hybrid DFT (HSE06) gives ScV2O6 (Cm) (remark: without scattering by spins) a lattice thermal conductivity along a at 300 K by the Boltzmann equation in HSE06 of 2.42 W/(m K), a lattice thermal conductivity along b at 300 K by the Boltzmann equation in HSE06 of 3.06 W/(m K), a lattice thermal conductivity along c at 300 K by the Boltzmann equation in HSE06 of 3.14 W/(m K), a mean lattice thermal conductivity with one isotope of each element at 300 K by the Boltzmann equation in HSE06 of 2.79 W/(m K) and a lattice thermal conductivity in its best direction at 300 K by the Boltzmann equation in HSE06 of 3.55 W/(m K).
SCAN predicts that ZnTe (F-43m) has a density of 5.68 g/cm³. As measured, it has a density of 5.636 g/cm³ (zincblende).
Boltzmann equation in r2SCAN+U predicts that Mg₃Mn₂O₇ (No. 36) has a share of the lattice thermal conductivity that is tunnelling between modes at 300 K by the Boltzmann equation in r2SCAN+U of 13.77 % and a mean width of the phonons, as a share of their frequency, at 300 K by the Boltzmann equation in r2SCAN+U of 1.80 %.
DFT (r2SCAN) predicts that Hf3NbC4 (Pm-3m) has a root-mean-square Fermi velocity of 7.95 10⁵ m/s, a plasma frequency along a of 5.14 eV, a plasma frequency along b of 5.14 eV and a plasma frequency along c of 5.14 eV.
Boltzmann equation in the hybrid HSE06, with Bi's mass set to 40 gives BiGaTeO₆ (No. 149) (temperature: 300, mass of: Bi, mass: 40.0) a share of the lattice thermal conductivity that is tunnelling between modes at 300 K by the Boltzmann equation in HSE06, with one element's mass changed of 4.95 %, a share of the heat-carrying phonons' scattering that is by four-phonon collisions at 300 K by the Boltzmann equation in HSE06, with one element's mass changed of 4.9 %, a free path beyond which half of the heat is carried at 300 K by the Boltzmann equation in HSE06, with one element's mass changed of 23.3 nm, a lattice thermal conductivity along a at 300 K by the Boltzmann equation in HSE06, with one element's mass changed of 7.27 W/(m K), a lattice thermal conductivity along b at 300 K by the Boltzmann equation in HSE06, with one element's mass changed of 7.27 W/(m K) and a lattice thermal conductivity along c at 300 K by the Boltzmann equation in HSE06, with one element's mass changed of 5.53 W/(m K).
an index that was given by hand predicts that LaNi₅In (No. 194) (gap: HSE06) (remark: with an index that was given by hand) has a mask's difference in best focus between two pitches of 5.8 nm, a thickness for an optical density of 3 at 193 nm of 56 nm, a contrast of the mask's dense lines of 96.9 %, a film's refractive index n at 193 nm of 2.00 and a film's extinction coefficient k at 193 nm of 1.90.
DFT (r2SCAN) predicts that Mg₂Zr₅O₁₂ (No. 2) has an electronic permittivity by r2SCAN of 4.36.
DFT (r2SCAN) predicts that TiV6Mo5 (P3m1) has a calculated band gap of 0.00 eV.
DFT (r2SCAN) predicts that TbTe (Fm-3m) has a ratio of the second-greatest to the greatest of the three principal plasma energies of 1, a share of sunlight that a flat surface absorbs of 41 %, a transmittance of daylight through a film 10 nm thick of 75 %, a plasmonic quality −ε1/ε2 at 532 nm of 0.044, a reflectance at 532 nm of 23 % and a contrast of the reflectance between polarisations at 532 nm of 0 points.
DFT (r2SCAN) predicts that Y₂InS (No. 194) has a net moment of 0.00 μB per atom.
DFT (r2SCAN) gives C15 TiCr₂ a net moment of 0.00 μB per atom.
DFT (r2SCAN) gives SmMoO₄F (No. 14) a lattice thermal conductivity in its best direction at 300 K by the Boltzmann equation in r2SCAN of 2.47 W/(m K).